Computed values

When Sc-substituted RuAl(100) (Al-terminated, one Al → Sc, site depth 2.8 Å) is calculated with rev-vdW-DF2, the z(Sc) − z(top atoms of clean surface) is -2.82 angstrom, the off-site displacement of Sc is 0.00 angstrom, the Sc–Ru NN distance is 2.64 angstrom, the Sc–Al NN distance is 2.88 angstrom, the Bader effective charge of Sc is 1.37 e and the maximum host-atom displacement is 0.10 angstrom.